DFT results

We ran PBEsol on cubic Laves phase LaPt2 and found that its density of electronic states g(E) within roughly 0.2 eV on either side of the Fermi level is 0.370 states/eV per atom, its isotropically averaged Drude plasma energy is 2.987 eV and its ρ_0λ averaged over transport directions is 25.27 10⁻¹⁶ Ω m². We ran PBEsol on GaAlN2 (space group R-3m) (-0.8% uniaxial strain along [0001]) and found that its G_VRH is 184.2 GPa, its VRH Young's modulus is 445.4 GPa, its elastic stiffness c11 is 552.3 GPa, its elastic stiffness c12 is 123.1 GPa and its elastic stiffness c13 is 87.27 GPa. When NiTiGe (space group F-43m) (on the lattice of TiNiSn) is calculated with PBE, the computed VBM–CBM gap is 0.53 eV. We ran LDA (VWN) on Rb2NaRhF6 (space group Fm-3m) (remark: doubtful) and found that its orientationally averaged effective hole mass (harmonic average) is 6.683 m0.